Simulation summary

[HSE06 hybrid DFT] B₂Co₃Sc (#191), +3% strain along the [112̄0] axis, no transverse cell relaxation (remark: without LO-TO splitting): ω_max(Γ) = 636 cm⁻¹
[HSE06 hybrid DFT] AlCu₂InS₄ (#121): lattice parameter along the a axis = 5.426 Å, c = 10.87 Å, density = 4.123 g/cm³, avg. NN distance r_NN = 2.311 Å, min. S–1NN distance = 2.269 Å, maximum first-shell bond length around sulfur = 2.479 Å